KLuIn2Br6 [R3] by HISS+SOC → computed band gap 4.45 eV
AgZn2InO4 [I-42m] by HSE → average volume per atom 13.9 Å^3/atom
Ba4In2AlGaO10 [Imm2] by r²SCAN → incompressibility 112 GPa
AgCa2Br5 [C2/c] by GGA-PBEsol → m_e* 0.31 mₑ
Ga4N3Sb [Pm] by GGA-PBEsol → average volume per atom 15.8 Å^3/atom
Rb5AuI4 [I4/mmm], ε_biax = +1% in the (001) plane by GGA-PBEsol → strain energy 0.831 meV per atom, mean in-plane normal stress in the tension-positive convention 0.274 GPa
CaAuAs [P63mc] by GGA-PBEsol → ΔE_f -0.89 eV/atom
Cd2InSbO6 [R3] by r²SCAN → computed band gap 1.45 eV
KRbCu2ZrTe4 [P2] by r²SCAN → m_e* 0.62 mₑ
Ra2LaMoO6 [Fm-3m], ε_biax = -1.5% in the (001) plane by r²SCAN → lowest zone-centre optic mode frequency (negative when imaginary) -60.98 cm^-1
CrPt2Ni2 [C2/m] by GGA-PBEsol (remark: not the ground state) → average volume per atom 12.5 Å^3/atom
CSi5 [P2/m] by GGA-PBEsol → ΔE_f 0.24 eV/atom